DFT results

wurtzite ZnSe, (10-10)-plane biaxial strain: -3% by r2SCAN+D4 -> static dielectric constant ε0 8.8; vs observed: unstrained ZnSe (F-43m): static permittivity 9.2 (300 K)
Ga5AlN6 (gallium aluminum nitride) (Cmmm), biaxially strained by +2% in the (001) plane, cell otherwise fixed by PBEsol (remark: doubtful) -> static dielectric constant ε0 77.3
RbHS (R3m), at 3 gigapascals by r²SCAN -> static dielectric constant ε0 5.3
Na3MoO3F3 (R3), (0001)-plane biaxial strain: -1.5% by r²SCAN -> static dielectric constant ε0 5.8
KAuF6 (potassium gold fluoride) (R-3m) by PBEsol -> static dielectric constant ε0 7.0
CsI2 (C2/m) by PBEsol -> static dielectric constant ε0 10.9
BaAgI3 (barium silver iodide) (C2/m) by r²SCAN -> static dielectric constant ε0 8.2
PbCO2Cl (C2/m), (010)-plane biaxial strain: -1% by r²SCAN -> static dielectric constant ε0 29.7
Rb2InBiI6 (rubidium indium bismuth iodide) (R-3), (11-20)-plane biaxial strain: -1.2% by PBEsol (remark: doubtful) -> static dielectric constant ε0 19.1
SrO3 (Aea2), +1.5% shear strain between [100] and [010] by r2SCAN+D4 -> static dielectric constant ε0 8.8
Ga2TeSSe (Cc) by r²SCAN -> static dielectric constant ε0 8.6
Li4IClBr2 (I-4) by PBEsol -> static dielectric constant ε0 5.0
FrLuSe2 (R-3m), +1.6% biaxial strain in the (10-10) plane, other dimensions held by r²SCAN -> static dielectric constant ε0 13.1
CaMg3Bi2N6 (calcium magnesium bismuth nitride) (P1) by PBEsol (remark: doubtful) -> static dielectric constant ε0 12.7
ordered Mg0.25Cd0.75Se0.25Te0.75 (Pmm2), +2% [010] uniaxial strain by PBEsol (remark: doubtful) -> static dielectric constant ε0 10.8
NaLi2SbBr6 (R-3) by r2SCAN+D3(BJ)-ATM -> static dielectric constant ε0 11.9
Ca4TaSbN6 (C2) by PBEsol (remark: doubtful) -> static dielectric constant ε0 41.4
Rb2Ag2TiSe4 (rubidium silver titanium selenide) (C222), same cell size and shape as K2Ag2TiSe4 by r²SCAN -> static dielectric constant ε0 8.7
Sr2Sn3O8 (strontium tin oxide) (C2/m) by r²SCAN -> static dielectric constant ε0 8.8
V2WO8 (vanadium tungsten oxide) (Cm) by PBEsol -> static dielectric constant ε0 58.8
GeO2 (Pbca), on the lattice of TiO2 by PBEsol (remark: doubtful) -> static dielectric constant ε0 18.1; vs observed: unstrained GeO2 (phase not stated): static permittivity 7.44 (in the basal plane, 298 K, infrared)
Mg4Cd2TeSe5 (P1), -1% [001] uniaxial strain by PBEsol -> static dielectric constant ε0 8.4
SrCaAuP (strontium calcium gold phosphide) (F-43m) by PBEsol (remark: doubtful) -> static dielectric constant ε0 53.1
BaZrN2 (barium zirconium nitride) (P4/nmm), at 16 gigapascals by PBEsol (remark: doubtful) -> static dielectric constant ε0 28.1